First-principles data

Q: What does LAK on r2SCAN geometries give for an O atom (bonded to 2 In and 2 Ga; 3.29 Å from the defect) at an O vacancy holding one H (charge +1; as H on metal; the missing O was bonded to 2 Ga and 1 Zn; nearest metals Ga at 1.8 Å, Ga at 2.1 Å, Zn at 2.7 Å, In at 3.6 Å and In at 3.9 Å) in amorphous InGaZnO4 of low density (5.24 g/cm³) (remark: such values missed their lab check; a learned potential made the glass; the sign means little, as η is near 1)?
A: The ¹⁷O C_Q is 3.30 MHz.